Formula & Symmetry & System & Functional & Remark & E_vac − EF [eV] & experiment \\
\hline
rock salt hafnium carbide(110) surface & Fm-3m & thickness t = 8.1 Å & DFT-PBE & - & 3.70 & HfC (Fm-3m): work function = 3.47 eV (298 K) \\
Pt₂GeSi(100) surface & Pmma & thickness t = 9.9 Å & WC & - & 4.86 & - \\
WTiO₄(010) surface & Cmmm & thickness t = 10.3 Å & DFT-PBEsol & - & 4.70 & - \\
Si6C3SnGe2 & Cm & (010) surface, 16.2 Å film & DFT-PBE & - & 4.74 & - \\
D022 titanium trialuminide(100) surface & I4/mmm & thickness t = 11.5 Å & DFT (LDA) & - & 4.43 & - \\
SrSnP & - & (100) surface slab, around 9 Å in thickness, indices relative to the ordered structure's axes, outermost Sn exchanged for Cd & PBE+SOC & - & 3.31 & - \\
Ag2CoSn & P4/nmm & (100) surface, 4.1 Å film & DFT-PBE & - & 4.25 & - \\
CoNi(001) surface & Fd-3m & thickness t = 5.2 Å & DFT-PBEsol & - & 4.96 & - \\
FeB-type MnB & Pnma & (001) surface, 8.2 Å film & DFT-PBE & - & 4.78 & - \\
ZrNiSi₂(010) surface & Pmn2₁ & thickness t = 11.3 Å & DFT (LDA) & - & 3.74 & - \\
CuSnO₂ & P4mm & 2D sheet, 3 layers thick & DFT (LDA) & doubtful & 5.48 & - \\
Al2Cu & Pmmm & (110) surface, 6.5 Å film & MS2 & - & 4.32 & - \\